DFT results

orthorhombic TaCrGa (Imma) by r2SCAN meta-GGA -> per-atom electron population of the occupied Ga(4p) states 2.5, EF-referenced center of mass of the occupied Ga 4p partial DOS -3.69 eV
ZnGa5Al2 (P-1) by r2SCAN meta-GGA -> per-atom electron population of the occupied Al(3p) states 1.9, EF-referenced center of mass of the occupied Al 3p partial DOS -4.85 eV
tetragonal neptunium tetraboride (NpB4) (P4/mbm) by r2SCAN meta-GGA -> per-atom electron population of the occupied Np(6d) states 2.1, EF-referenced center of mass of the occupied Np 6d partial DOS -4.34 eV, per-atom electron population of the occupied Np(5f) states 4.1, EF-referenced center of mass of the occupied Np 5f partial DOS -0.88 eV, per-atom electron population of the occupied B(2p) states 2.3, EF-referenced center of mass of the occupied B 2p partial DOS -5.06 eV
LiBa2Al(CN2)4 (P212121) by r2SCAN meta-GGA -> per-atom electron population of the occupied N(2p) states 4.1, nitrogen 2p band centre (filled states only, valence band top at zero) -2.86 eV
rhombohedral Rb3AuSe2 (R-3c) by r2SCAN+rVV10 -> per-atom electron population of the occupied Rb(4p) states 6.0, rubidium 4p band centre (filled states only, valence band top at zero) -10.75 eV, per-atom electron population of the occupied Au(5d) states 9.7, gold 5d band centre (filled states only, valence band top at zero) -3.01 eV, per-atom electron population of the occupied Se(4p) states 5.1, selenium 4p band centre (filled states only, valence band top at zero) -1.07 eV
rhombohedral Cr2(PO4)3 (R-3c) by r2SCAN+U -> per-atom electron population of the occupied Cr(3d) states 3.9, EF-referenced center of mass of the occupied Cr 3d partial DOS -3.60 eV, per-atom electron population of the occupied P(3p) states 1.0, EF-referenced center of mass of the occupied P 3p partial DOS -5.54 eV, per-atom electron population of the occupied O(2p) states 4.9, EF-referenced center of mass of the occupied O 2p partial DOS -3.41 eV
hexagonal Mn4InSnC2 (P-6m2) by r2SCAN meta-GGA -> per-atom electron population of the occupied Sn(5s) states 1.5, EF-referenced center of mass of the occupied Sn 5s partial DOS -7.73 eV, per-atom electron population of the occupied Sn(5p) states 2.8, EF-referenced center of mass of the occupied Sn 5p partial DOS -4.30 eV, per-atom electron population of the occupied C(2p) states 3.4, EF-referenced center of mass of the occupied C 2p partial DOS -5.33 eV
tetragonal NbPt4Be3 (P4/mmm) by r2SCAN meta-GGA -> per-atom electron population of the occupied Nb(4d) states 4.2, EF-referenced center of mass of the occupied Nb 4d partial DOS -2.71 eV, per-atom electron population of the occupied Pt(5d) states 8.8, EF-referenced center of mass of the occupied Pt 5d partial DOS -4.51 eV
NbV6Mo (Amm2) by r2SCAN meta-GGA -> per-atom electron population of the occupied Nb(4d) states 4.5, EF-referenced center of mass of the occupied Nb 4d partial DOS -2.09 eV, per-atom electron population of the occupied V(3d) states 3.9, EF-referenced center of mass of the occupied V 3d partial DOS -1.47 eV, per-atom electron population of the occupied Mo(4d) states 5.5, EF-referenced center of mass of the occupied Mo 4d partial DOS -2.15 eV
CsRbGeO2S (C2/m) by r2SCAN meta-GGA -> per-atom electron population of the occupied Ge(4p) states 1.4, germanium 4p band centre (filled states only, valence band top at zero) -4.61 eV, per-atom electron population of the occupied O(2p) states 5.1, oxygen 2p band centre (filled states only, valence band top at zero) -2.28 eV, per-atom electron population of the occupied S(3p) states 5.0, sulfur 3p band centre (filled states only, valence band top at zero) -0.95 eV
Ni5AuSe8 (F-43m) by r2SCAN meta-GGA -> per-atom electron population of the occupied Ni(3d) states 8.6, EF-referenced center of mass of the occupied Ni 3d partial DOS -2.62 eV, per-atom electron population of the occupied Au(5d) states 9.5, EF-referenced center of mass of the occupied Au 5d partial DOS -4.72 eV, per-atom electron population of the occupied Se(4p) states 4.5, EF-referenced center of mass of the occupied Se 4p partial DOS -3.97 eV
tetragonal Zr4ZnAl (I422) by r2SCAN meta-GGA -> per-atom electron population of the occupied Zr(4d) states 3.2, EF-referenced center of mass of the occupied Zr 4d partial DOS -1.23 eV, per-atom electron population of the occupied Zn(3d) states 9.9, EF-referenced center of mass of the occupied Zn 3d partial DOS -7.31 eV, per-atom electron population of the occupied Al(3p) states 2.7, EF-referenced center of mass of the occupied Al 3p partial DOS -2.29 eV
tetragonal Y2MnO4(AsO4) (I-4m2) by r2SCAN+U -> per-atom electron population of the occupied As(4p) states 1.2, arsenic 4p band centre (filled states only, valence band top at zero) -5.38 eV, per-atom electron population of the occupied O(2p) states 4.9, oxygen 2p band centre (filled states only, valence band top at zero) -2.95 eV
tetragonal Ti4VSiSb2 (I4/mcm) by r2SCAN meta-GGA -> per-atom electron population of the occupied Sb(5s) states 1.5, EF-referenced center of mass of the occupied Sb 5s partial DOS -10.60 eV, per-atom electron population of the occupied Sb(5p) states 3.8, EF-referenced center of mass of the occupied Sb 5p partial DOS -4.01 eV
monoclinic Pb(SH)Br (C2/m) by r2SCAN+rVV10 -> per-atom electron population of the occupied Pb(6s) states 2.0, lead 6s band centre (filled states only, valence band top at zero) -6.50 eV, per-atom electron population of the occupied Pb(6p) states 1.5, per-atom electron population of the occupied H(1s) states 0.5, hydrogen 1s band centre (filled states only, valence band top at zero) -4.48 eV, per-atom electron population of the occupied S(3p) states 4.6
Pd8CuAl2 (C2/m) by r2SCAN meta-GGA -> per-atom electron population of the occupied Pd(4d) states 9.4, EF-referenced center of mass of the occupied Pd 4d partial DOS -2.83 eV, per-atom electron population of the occupied Cu(3d) states 9.8, EF-referenced center of mass of the occupied Cu 3d partial DOS -2.11 eV, per-atom electron population of the occupied Al(3p) states 2.0, EF-referenced center of mass of the occupied Al 3p partial DOS -4.09 eV
Sc3PtAu2In3 (P-62m) by r2SCAN meta-GGA -> per-atom electron population of the occupied Sc(3d) states 1.8, EF-referenced center of mass of the occupied Sc 3d partial DOS -2.05 eV, per-atom electron population of the occupied Pt(5d) states 9.0, EF-referenced center of mass of the occupied Pt 5d partial DOS -3.61 eV, per-atom electron population of the occupied Au(5d) states 9.5, EF-referenced center of mass of the occupied Au 5d partial DOS -5.20 eV
monoclinic BaAg2SnSe2S2 (C2) by r2SCAN+rVV10 -> per-atom electron population of the occupied Sn(5p) states 2.0, per-atom electron population of the occupied Se(4p) states 4.8, selenium 4p band centre (filled states only, valence band top at zero) -3.38 eV, per-atom electron population of the occupied S(3p) states 4.9, sulfur 3p band centre (filled states only, valence band top at zero) -3.53 eV
BaMg9Zn3 (C2/m) by r2SCAN meta-GGA -> per-atom electron population of the occupied Ba(5p) states 6.0, EF-referenced center of mass of the occupied Ba 5p partial DOS -13.61 eV, per-atom electron population of the occupied Zn(3d) states 10, EF-referenced center of mass of the occupied Zn 3d partial DOS -7.41 eV
tetragonal Sr2Zn3InAl4 (P-4m2) by r2SCAN meta-GGA -> per-atom electron population of the occupied Zn(3d) states 9.9, EF-referenced center of mass of the occupied Zn 3d partial DOS -7.47 eV, per-atom electron population of the occupied In(5s) states 1.1, EF-referenced center of mass of the occupied In 5s partial DOS -6.31 eV, per-atom electron population of the occupied In(5p) states 2.6, EF-referenced center of mass of the occupied In 5p partial DOS -3.23 eV
tetragonal YHfIn6 (P4/mmm) by r2SCAN meta-GGA -> per-atom electron population of the occupied In(5p) states 2.0, EF-referenced center of mass of the occupied In 5p partial DOS -3.65 eV
cubic ScMgPdAl (F-43m) by r2SCAN meta-GGA -> per-atom electron population of the occupied Sc(3d) states 2.1, EF-referenced center of mass of the occupied Sc 3d partial DOS -1.79 eV, per-atom electron population of the occupied Pd(4d) states 9.3, EF-referenced center of mass of the occupied Pd 4d partial DOS -3.59 eV, per-atom electron population of the occupied Al(3p) states 3.0, EF-referenced center of mass of the occupied Al 3p partial DOS -2.55 eV
cubic Mn2AuS4 (Fd-3m) by r2SCAN meta-GGA -> per-atom electron population of the occupied Mn(3d) states 5.2, EF-referenced center of mass of the occupied Mn 3d partial DOS -3.80 eV, per-atom electron population of the occupied Au(5d) states 9.5, EF-referenced center of mass of the occupied Au 5d partial DOS -4.13 eV, per-atom electron population of the occupied S(3p) states 4.7, EF-referenced center of mass of the occupied S 3p partial DOS -3.98 eV
monoclinic AcCuUS5 (C2/c) by r2SCAN+rVV10 -> per-atom electron population of the occupied Cu(3d) states 9.7, copper 3d band centre (filled states only, valence band top at zero) -1.84 eV, per-atom electron population of the occupied Ac(6d) states 1.7, per-atom electron population of the occupied Ac(5f) states 0.4, actinium 5f band centre (filled states only, valence band top at zero) -2.69 eV, per-atom electron population of the occupied U(6d) states 2.8